DFT results

Compound, Symmetry, System, Theory, Remark, Total spin magnetic moment of the cell [Bohr magnetons], Largest single-site spin moment (m_max) [Bohr magnetons]
Mg6ZnO7, R-3m, "N atom occupying an O lattice site (site 2 of 4), 4.76% N-doped", GGA-PBEsol, -, 0.995, 0.471
MoPO5, P4/n, "neutral Mo vacancy, 28-atom cell", GGA-PBEsol, -, 1.999, 1.332
NaAlSi2O6 jadeite, -, "neutral vacancy on the Na sublattice, 40 atoms per supercell", GGA-PBE, -, 1, 0.126
MgZnO2, R-3m, "N substituting for O, 1 in 14", LDA, -, 1, 0.175
alpha-CsCl, Pm-3m, "neutral Cs vacancy, 32-atom cell", GGA-PBEsol, "doubtful: the moment doesn't fit the electron count, so bands are partly filled on this k-mesh", 0.768, 0.042
Sn2Ge3SiN8, C2, "neutral N vacancy (site 2 of 4), 28-atom cell", GGA-PBE, "doubtful: the moment doesn't fit the electron count, so bands are partly filled on this k-mesh", 0.844, 0.159
Li2TaNbO6, R3, "Hg atom occupying a Li lattice site (site 2 of 2), 1 out of 8", GGA-PBE, "doubtful: the moment doesn't fit the electron count, so bands are partly filled on this k-mesh", 0.876, 0.087
Cd3Hg3Se2Te4, P3m1, "Ga substituting for Cd (next to 3 Se and 1 Te), 1 in 9", GGA-PBEsol, "doubtful: the moment doesn't fit the electron count, so bands are partly filled on this k-mesh", 0.555, 0.087
La2Si2O7, P21/m, "Cl substituting for O (site 4 of 5), 1 in 28", r²SCAN+D3(BJ), -, 1, 0.116
tetragonal PbTiO3, P4mm, "In substituting for Pb, 25% In", LDA+U, -, 0.969, 0.466
Al2AsSb, P3m1, "neutral As-on-Al antisite defect (site 6 of 6), 48 atoms per supercell", GGA-PBEsol, doubtful, 0.172, 0.023
gallium(III) nitride, -, "Cd atom occupying a Ga lattice site, (0001)-oriented, in-plane biaxial strain of +4.5%, 1 of 18 sites doped", GGA-PBEsol, "doubtful: the moment doesn't fit the electron count, so bands are partly filled on this k-mesh", 0.823, 0.086
GaAl5P2As4, Cm, "neutral As self-interstitial, 36 atoms per supercell", GGA-PBE, -, 0.961, 0.170
AlGaB2P4, P3m1, "neutral B-on-P antisite defect (site 2 of 4), 32 atoms per supercell", GGA-PBEsol, -, 0.099, 0.018
chromium trifluoride, R-3c, "neutral H interstitial, 32 atoms per supercell", BLYP, -, 25, 2.933
BaSrHfTiO6, I-4, "Sb atom occupying a Ti lattice site, 1 out of 4", GGA-PBEsol, "doubtful: the moment doesn't fit the electron count, so bands are partly filled on this k-mesh", 0.554, 0.213